Within DFT (r2SCAN), In₂S₄Zn [Ama2, orthorhombic] is found to have a mean electron mass of 0.22 electron masses.
Cd5S4Se [R3m] was studied in vdW-DF-C09, where its mean electron mass equals 0.10 electron masses.
KNaSe [P4/nmm, tetragonal] was studied in DFT (PBEsol), where its hole mass (harmonic mean over directions) equals 2.450 m_e, its shear modulus (Hill average) equals 10.89 GPa, its Young's modulus (Hill average) equals 27.81 GPa, its elastic constant C11 equals 34.78 GPa and its elastic constant C12 equals 14.75 GPa.
Within DFT (PBE), Ce₂LuO₆Y [Pm, monoclinic] is found to have an energy of formation of -3.41 eV per atom.
Au₇Nb [Im-3m, cubic] (on the lattice of FeAu7) was studied in DFT (r2SCAN), where its density of states within about 0.2 eV of the Fermi level equals 1.209 states/eV per atom.
Within DFT (r2SCAN), MnSTe [P-6m2, hexagonal] is found to have a density of states within about 0.2 eV of the Fermi level of 0.403 states/eV per atom, a spin polarisation near the Fermi level of 39.73 % and a largest spin moment on one atom of 3.350 μB.
A sheet of GaTe was studied in DFT (PBE), where its mean in-plane Young's modulus of the sheet equals 53.27 N/m.
BiKNbO₆Sr [F-43m, cubic] was studied in MACE-MPA-0 (machine-learned potential), where its volume equals 15.2 Å³ per atom.
Within HSEsol, GeSi9 [I-4] (-0.8% biaxial strain in the (001) plane) is found to have a computed band gap of 0.99 eV.
Within HSE06@PBE, Mo₃S₅Se₃W [Cm, monoclinic] is found to have a computed band gap of 1.20 eV.
Within PET-OMat-S (machine-learned potential), HfSe₄Ta [C2/m, monoclinic] (remark: doubtful: it includes the strain energy of another functional's geometry) is found to have an energy of formation of -1.02 eV per atom.
Within DFT (PBEsol), BaO₆PbZr₂ [Pmm2, orthorhombic] is found to have a longest distance from Zr to its first shell of neighbours of 2.194 Å.